First-principles data

| Crystal | Space group | System | experiment | Functional | Remark | top zone-centre optical mode [cm-1] |
|---|---|---|---|---|---|---|
| TiAl3-type Pd3In | I4/mmm | +2% biaxial strain in the (110) plane, other dimensions held | - | r2SCAN | without LO-TO splitting | 178 |
| MgBeSi2P4 | I-4 | - | - | PET-OMAD-S (machine-learned potential) | without LO-TO splitting | 534 |
| MgCd2HgTe4 | Pm | at 4 GPa | - | HSE06 | without LO-TO splitting | 282 |
| cesium copper bismuth chloride (CsCu2BiCl6) | R-3 | under uniaxial strain of -2% in the [0001] direction | - | r2SCAN | without LO-TO splitting | 273 |
| Zr2PtAl3 | P3m1 | - | - | SevenNet-0 (machine-learned potential) | without LO-TO splitting | 392 |
| scandium yttrium aluminum nitride (Sc4YAlN6) | Amm2 | - | - | PBEsol | without LO-TO splitting | 647 |
| Pt-Al-Sn compound Pt9Al2Sn | P-3m1 | - | - | PBEsol | without LO-TO splitting | 245 |
| zinc cadmium tin antimonide (ZnCdSn2Sb4) | I-4 | - | - | PET-OMat-S (machine-learned potential) | without LO-TO splitting | 175 |
| anatase-type ZrO2 | - | +2.4% (110) biaxial strain | unstrained ZrO2 (monoclinic, P21/c): highest zone-centre phonon 757 cm⁻¹ (highest Raman-active mode, Raman spectroscopy) | PBEsol | without LO-TO splitting | 616 |
| Ca2AsCl | P4/mmm | - | - | PET-MAD-S 1.6 (machine-learned potential) | without LO-TO splitting | 226 |
| CoAsO4 | C2/m | under 6 GPa pressure | - | rVV10 | without LO-TO splitting | 639 |
| CaTaNbO6 | Cm | - | - | MACE-MPA-0 (machine-learned potential) | without LO-TO splitting | 812 |
| cesium mercury bismuth fluoride (CsHgBiF6) | P312 | - | - | PBEsol | without LO-TO splitting | 406 |
| Ba-Pt-Zn compound Ba2Pt2Zn | R-3m | - | - | HSE06 | without LO-TO splitting | 178 |
| GaAlBP3 | Imm2 | - | - | r2SCAN | without LO-TO splitting | 652 |
| Mo-Nb-Pd compound MoNb6Pd | I4/mmm | - | - | PET-MAD-S 1.6 (machine-learned potential) | without LO-TO splitting | 213 |